| Formula | Functional | Minimum adsorbate–surface C–Ru distance [Å] | Minimum adsorbate–surface H–Ru distance [Å] | Maximum C-H bond length within the adsorbate [Å] | d_C–C of the adsorbed species [Å] |
|---|---|---|---|---|---|
| CH3CH2CH* on Ru(0001) | rev-vdW-DF2 | 2.08 | 1.75 | 1.26 | 1.53 |